First-principles data

Formula, Space group, Case, Functional, Remark, Result
trigonal CsKTeF6, "P312, No. 149", -, DD-RSH-CAM, -, calculated minimum direct energy gap 8.460 eV; median photon energy of the optical transitions 15.82 eV
tetragonal Na2MgSiS4, "I-42m, No. 121", -, HSE06 hybrid DFT, -, calculated band gap 4.22 eV
trigonal PtNi8CuSn2, "P3m1, No. 156", -, DFT (PBEsol), -, calculated band gap 0.00 eV
trigonal Ta3Cr3C2N4, "P3m1, No. 156", -, MACE-MPA-0 (machine-learned potential), -, average volume per atom 9.8 Å³/atom
triclinic C10H6Cl2N2S2, "P-1, No. 2", under 3 GPa, r2SCAN+D3(BJ), -, conduction-band effective mass 0.76 m₀
trigonal ordered Cd0.125Hg0.375Zn0.5Se, "P3m1, No. 156", "(10-10) biaxial strain, ε = -0.8%", r2SCAN meta-GGA, -, strain energy 0.917 meV/atom; mean in-plane normal stress in the tension-positive convention -0.710 GPa
tetragonal MgZnSnAl2, "I4mm, No. 107", -, DFT-LDA, doubtful: it includes the strain energy of another functional's geometry, formation energy per atom 0.03 eV per atom
monoclinic NaHoO2, "C2/m, No. 12", "P2/m ordering, 50% unlike pairs", DFT (PBEsol), -, theoretical density 6.731 g/cm³; mean nearest-neighbour distance 2.331 Å
triclinic C5H4N2O3Se2, "P-1, No. 2", fixed C5H4N2O3S2 cell, r2SCAN+D3(BJ), -, harmonic mean of the directional hole effective masses 2.034 m₀
Mo4AuGeC2, P-6m2, -, RPA@r2SCAN, -, formation energy per atom -0.02 eV per atom
hexagonal TaWMo2Se8, "P-6m2, No. 187", "(0001) biaxial strain, ε = -3%", DFT-LDA, -, DOS within ~0.4 eV of EF 0.238 states/eV per atom
triclinic C8H5ClN4, "P-1, No. 2", -, r2SCAN+D3(BJ), -, frequency of the lowest Γ-point optical mode (negative values denote imaginary frequencies) 32.85 cm-1